Calculated properties

According to r2SCAN+rVV10, one Kr atom in low-density SiO2 glass (at one cell's bottleneck, in a ring of 9 Si and 9 O atoms, centred 2.58 Å from the nearest atom of the undisturbed glass, closest contact Kr to O 2.88 Å, at the transition state) (remark: the glass is a bond-switching model) has a maximum guest harmonic frequency in the frozen-host approximation of 130 cm^-1 and a 2nd highest harmonic vibrational wavenumber of the guest in the rigid glass of 40 cm^-1.